Q: What does MS1 give for ordered Cd0.8Hg0.2Se (space group I-4) (remark: doubtful: it includes the strain energy of another functional's geometry)?
A: The formation energy from the elements is -0.53 eV per atom.

Q: What does DFT (PBEsol) give for MoWO6 (space group P4/n)?
A: The cell volume per atom is 13.5 A^3/atom.

Q: What does LDA (VWN) give for MoMn2Al (space group Fm-3m) (-4.5% biaxial strain parallel to (001))?
A: The net magnetic moment μ is 0.38 Bohr magnetons per atom.

Q: What does DFT (PBEsol) give for YNiHgGe2 (space group I-4m2) ((001) in-plane biaxial strain of +2.25%, no out-of-plane cell relaxation)?
A: The DOS near E_F (about ±0.2 eV) is 0.273 states/eV per atom, the E_strained − E_unstrained is 11.94 meV atom⁻¹ and the direction-averaged in-plane stress σ_ip (positive for tension) is 4.344 GPa.

Task: estimate the r2SCAN meta-GGA result for Ag4ZnCuAl2 (space group Cmmm).
Answer: formation energy from the elements -0.02 eV per atom

Task: estimate the r2SCAN meta-GGA result for CaPd2P4 (space group I4/mmm) (constrained to the BaPd2P4 lattice).
Answer: softest optical mode frequency at q = 0 (negative if unstable) 18.60 1/cm

Task: estimate the DFT (PBEsol) result for HfTa2O7 (space group Pa-3).
Answer: ε(0) 8.9

Q: What does LAK give for Sb4GaNAs4 (space group I-4)?
A: The DOS near E_F (about ±0.2 eV) is 0.064 states/eV per atom.

Task: estimate the DFT-LDA result for CdGa4P4S (space group R3m).
Answer: effective mass of electrons 0.09 m0

Q: What does DFT (PBEsol) give for stannite copper manganese tin selenide (space group I-42m) (+2% biaxial strain parallel to (001))?
A: The DOS near E_F (about ±0.2 eV) is 0.218 states/eV per atom, the spin polarization near E_F is 10.62 %, the maximum spin magnetic moment on a single atom is 4.038 μ_B, the E_strained − E_unstrained is 3.564 meV atom⁻¹ and the direction-averaged in-plane stress σ_ip (positive for tension) is 1.242 GPa.

Experimentally, PtO2 (phase not stated) has a formation enthalpy of -134 kJ/mol (298 K).
Q: What does RPA@r2SCAN give for platinic oxide (PtO2) (space group R-3m)?
A: The formation energy from the elements is -0.47 eV per atom.

Q: What does r2SCAN meta-GGA give for Y2Sc3In2N7 (space group R3m) (-1.5% biaxial strain parallel to (0001))?
A: The softest optical mode frequency at q = 0 (negative if unstable) is 66.02 1/cm.

Task: estimate the r2SCAN meta-GGA result for ZnO (space group P3m1).
Answer: softest optical mode frequency at q = 0 (negative if unstable) 49.46 1/cm

Task: estimate the BEEF-vdW result for Cu3S (space group Cmcm) (remark: doubtful: it relaxed to a cell whose proportions differ from the given one's by over 8%).
Answer: DOS near E_F (about ±0.2 eV) 0.411 states/eV per atom

Q: What does PET-MAD-S 1.6 (machine-learned potential) give for SrCaNCl (space group R-3m) (remark: without LO-TO splitting)?
A: The highest optical phonon frequency at Γ is 484 1/cm.

Task: estimate the HSE06 hybrid DFT result for Sn2PtS3Se3 (space group Cm) (-1% biaxial strain parallel to (001)).
Answer: theoretical direct gap E_g,dir 1.849 eV